monoclinic AuLaO₃ (space group P2₁/m, no. 11)
functional: DFT (PBEsol)
K0: 106 GPa

tetragonal InNiRh₂B (space group P4/mmm, no. 123)
functional: PET-OMat-S (machine-learned potential)
K0: 180 GPa

cubic PbY₃C (space group Pm-3m, no. 221)
functional: N12
K0: 82 GPa

tetragonal AlHg₂CuS₄ (space group I-4, no. 82)
functional: PET-MAD-S 1.6 (machine-learned potential)
K0: 67 GPa

tetragonal Ta₃Si₂ (space group P4/mbm, no. 127)
functional: PET-OMAD-S (machine-learned potential)
K0: 204 GPa

trigonal In₂AlB₃P₃Sb₃ (space group P31m, no. 157)
functional: DFT (r2SCAN)
K0: 82 GPa

tetragonal SnY₂S (space group I4₁/amd, no. 141)
functional: hybrid DFT (HSE06)
K0: 69 GPa

orthorhombic CuCs₄Br₃ (space group Cmmm, no. 65)
functional: DFT (PBEsol)
K0: 11 GPa

monoclinic Ir₂K₂TeSe₃ (space group Cm, no. 8)
functional: MACE-MPA-0 (machine-learned potential)
K0: 52 GPa

ZrNbO4 (space group I41md)
functional: SevenNet-0 (machine-learned potential)
K0: 199 GPa

triclinic CuLiMgSiSTe₃ (space group P1, no. 1)
functional: PET-OMAD-S+D3(BJ) (machine-learned potential)
K0: 48 GPa

tetragonal PdTa₂ (space group P4/nmm, no. 129)
functional: PET-MAD-S 1.6 (machine-learned potential)
K0: 165 GPa